First-principles data

- tetragonal ScTi4N4 in I4/m, No. 87, spin-orbit: if heavy: r2SCAN with the coupling to phonons γ (r2SCAN, with SOC correction if any) 9.02 mJ/(mol K²)
- tetragonal ReGaGe in P4/nmm, No. 129: Meep, on r2SCAN+rVV10 with the gap of HSE06 contrast of the reticle's dense line/space pattern 93.9 %, two-pitch best-focus delta of the mask 5.2 nm
- triclinic Gd9Ti6TaO28 in P1, No. 1: DFT-r2SCAN enthalpy of formation -3.6 eV/atom
- rhombohedral Sr2As in R-3m, No. 166: optB86b-vdW enthalpy of formation -0.9 eV/atom
- KNaAu2O4 in C2/m: DFT-r2SCAN volume per atom 15 Å³/atom
- tetragonal LaYTi2O5S2 in P4/nmm, No. 129: DFT-HSE06 computed E_gap 1.9 eV
- orthorhombic ordered Sn0.5Ge0.5O2 in Cmmm, No. 65: DFT-r2SCAN maximum directional lattice thermal conductivity at 300 K from the Boltzmann transport equation with r2SCAN 38.52 W/mK, lattice thermal conductivity enhancement on isotopic purification at 300 K (r2SCAN) 3.9 %
- orthorhombic YScTe2 in Pmma, No. 51: DFT-r2SCAN bulk modulus K 65 GPa
- tetragonal AgAl2SbTe2 in I-4m2, No. 119: r2SCAN+rVV10 enthalpy of formation -0.3 eV/atom
- tetragonal aluminium antimonide (001) in P4_2/mnm, No. 136: r2SCAN+rVV10 surface formation energy 0.6 J/m^2
- δ-tantalum oxide nitride: DFT-r2SCAN enthalpy of formation -2.1 eV/atom
- hexagonal Sr2Pb (10-11) in P6_3/mmc, No. 194: DFT-r2SCAN E_vac − E_F 2.2 eV